DFT results

At the DFT-PBEsol level, a TiZnGa(11-20) slab [P-6m2, hexagonal] (t_film = 4.2 Å) shows an electronic DOS in a window of about ±0.2 eV centered on the Fermi energy of 1.249 states/eV per atom.

At the DFT-r2SCAN level, the (010) surface of Ba6O5F [C2/m] (11.6 Å film) shows an electronic DOS in a window of about ±0.2 eV centered on the Fermi energy of 0.290 states/eV per atom.

At the LDA+U level, a thin (001)-oriented layer of ErTiGe (thickness: approx. 8 Å) shows an electronic DOS in a window of about ±0.2 eV centered on the Fermi energy of 2.049 states/eV per atom, a DOS spin polarization near E_F of -41.98 % and a maximum spin magnetic moment on a single atom of 2.280 Bohr magnetons.

At the HISS level, YRh2Ga2 [P4/nmm, tetragonal] shows an electronic DOS in a window of about ±0.2 eV centered on the Fermi energy of 0.375 states/eV per atom.

According to HISS, a Mn6Co5Ni(001) slab [Immm, orthorhombic] (t_film = 6.0 Å) has an electronic DOS in a window of about ±0.2 eV centered on the Fermi energy of 0.189 states/eV per atom and a maximum spin magnetic moment on a single atom of 4.047 Bohr magnetons.

At the BEEF-vdW level, a TiTaCN(11-20) slab [R3m, rhombohedral] (t_film = 9.2 Å) (remark: doubtful) shows an electronic DOS in a window of about ±0.2 eV centered on the Fermi energy of 0.330 states/eV per atom.

At the OFR2 level, a WVO4(110) slab [I4_1md, tetragonal] (t_film = 9.4 Å) shows an electronic DOS in a window of about ±0.2 eV centered on the Fermi energy of 0.319 states/eV per atom.

At the BEEF-vdW level, Co3NiCu3 [Imm2, orthorhombic] shows an electronic DOS in a window of about ±0.2 eV centered on the Fermi energy of 0.826 states/eV per atom, a DOS spin polarization near E_F of -60.57 % and a maximum spin magnetic moment on a single atom of 1.672 Bohr magnetons.

According to mBEEF, Zr2NiCu [P2_1/m, monoclinic] has an electronic DOS in a window of about ±0.2 eV centered on the Fermi energy of 0.740 states/eV per atom.

According to DFT-HSE06, the (10-10) surface of NbIrIn [P-62m] (13.3 Å film) has an electronic DOS in a window of about ±0.2 eV centered on the Fermi energy of 0.380 states/eV per atom.

According to DFT-PBEsol, Sr2FeReO6 [I4/m] (remark: doubtful) has an electronic DOS in a window of about ±0.2 eV centered on the Fermi energy of 0.243 states/eV per atom, a DOS spin polarization near E_F of -97.95 % and a maximum spin magnetic moment on a single atom of 3.527 Bohr magnetons.

According to DFT-r2SCAN, a La5AuSn2(100) slab [Pbam, orthorhombic] (t_film = 12.1 Å) has an electronic DOS in a window of about ±0.2 eV centered on the Fermi energy of 0.883 states/eV per atom.

According to DFT-r2SCAN, an Y6AsN2S2(110) slab [C2/m, monoclinic] (t_film = 15.9 Å) has an electronic DOS in a window of about ±0.2 eV centered on the Fermi energy of 0.422 states/eV per atom.

At the MGGAC level, a SrMgTiPt2(100) slab [I-4m2, tetragonal] (t_film = 8.5 Å) shows an electronic DOS in a window of about ±0.2 eV centered on the Fermi energy of 0.991 states/eV per atom.

According to DFT-HSE06, a ScPt2Zn(11-20) slab [P6_3/mmc, hexagonal] (t_film = 10.6 Å) has an electronic DOS in a window of about ±0.2 eV centered on the Fermi energy of 0.393 states/eV per atom.

According to DFT-HSE06, YPd2Ge2 [I4/mmm, tetragonal] has an electronic DOS in a window of about ±0.2 eV centered on the Fermi energy of 0.395 states/eV per atom.

At the r2SCAN+rVV10 level, Co3Pd2Ni3 [R3m, rhombohedral] shows an electronic DOS in a window of about ±0.2 eV centered on the Fermi energy of 0.945 states/eV per atom, a DOS spin polarization near E_F of -68.20 % and a maximum spin magnetic moment on a single atom of 2.026 Bohr magnetons.

At the r2SCAN+SOC level, a Rh2ZnIn2(100) slab [P4/mbm, tetragonal] (t_film = 9.8 Å) shows an electronic DOS in a window of about ±0.2 eV centered on the Fermi energy of 0.534 states/eV per atom.

According to DFT-PBEsol, a CaSc4Ga5(110) slab [P4/mmm, tetragonal] (t_film = 9.5 Å) has an electronic DOS in a window of about ±0.2 eV centered on the Fermi energy of 0.608 states/eV per atom.

According to DFT-r2SCAN, a NiAgCu3(11-20) slab [R3m, rhombohedral] (t_film = 6.5 Å) has an electronic DOS in a window of about ±0.2 eV centered on the Fermi energy of 0.463 states/eV per atom, a DOS spin polarization near E_F of -31.83 % and a maximum spin magnetic moment on a single atom of 0.914 Bohr magnetons.

According to DFT-PBEsol, the (110) surface of MgScCu2 [Fm-3m] (4.5 Å film) has an electronic DOS in a window of about ±0.2 eV centered on the Fermi energy of 1.034 states/eV per atom.

At the MS-PBEl level, ZrAl2Si [I4/mmm, tetragonal] shows an electronic DOS in a window of about ±0.2 eV centered on the Fermi energy of 0.410 states/eV per atom and a Fermi-surface average of v_F of 5.270 10⁵ m/s.

At the vdW-DF2 level, an Au5Zn2Al2(001) slab [C2/m, monoclinic] (t_film = 20.7 Å) shows an electronic DOS in a window of about ±0.2 eV centered on the Fermi energy of 0.269 states/eV per atom.

According to optB86b-vdW, TiCoAl [Cmcm, orthorhombic] has an electronic DOS in a window of about ±0.2 eV centered on the Fermi energy of 0.722 states/eV per atom.

At the DFT-PBEsol level, Hf3PtAl3Ge2 [P-62m, hexagonal] shows an electronic DOS in a window of about ±0.2 eV centered on the Fermi energy of 0.716 states/eV per atom, a G_VRH of 40.39 GPa, a Young's modulus (Voigt–Reuss–Hill average) of 110.5 GPa, a c11 of 172.7 GPa, a c12 of 131.7 GPa and a c13 of 107.9 GPa.

At the DFT-r2SCAN level, a LaPt2Ge(001) slab [Cmcm, orthorhombic] (t_film = 12.5 Å) shows an electronic DOS in a window of about ±0.2 eV centered on the Fermi energy of 0.448 states/eV per atom.

At the vdW-DF3-opt2 level, a Pd5Ag(010) slab [Cmmm, orthorhombic] (t_film = 17.6 Å) (remark: doubtful) shows an electronic DOS in a window of about ±0.2 eV centered on the Fermi energy of 1.507 states/eV per atom.

At the HISS level, a thin (10-10)-oriented layer of MgZrAl (around 14 Å in thickness, indices relative to the ordered structure's axes, outermost Al exchanged for Si) (remark: doubtful: the average over energy may be far from the value at the Fermi level itself, and can even change the other way) shows an electronic DOS in a window of about ±0.2 eV centered on the Fermi energy of 0.421 states/eV per atom.

According to HSEsol, a Ni3Te2Se4(110) slab [C2/m, monoclinic] (t_film = 7.2 Å) has an electronic DOS in a window of about ±0.2 eV centered on the Fermi energy of 0.341 states/eV per atom.

According to DFT (LDA), the (010) surface of Y5S6 [C2/m] (17.3 Å film) has an electronic DOS in a window of about ±0.2 eV centered on the Fermi energy of 0.408 states/eV per atom.

At the rev-vdW-DF2 level, Sc2Co2Zn [Immm, orthorhombic] shows an electronic DOS in a window of about ±0.2 eV centered on the Fermi energy of 0.749 states/eV per atom.

According to DFT-r2SCAN, a CuSe2(11-20) slab [P6_3/mmc, hexagonal] (t_film = 9.5 Å) has an electronic DOS in a window of about ±0.2 eV centered on the Fermi energy of 0.560 states/eV per atom.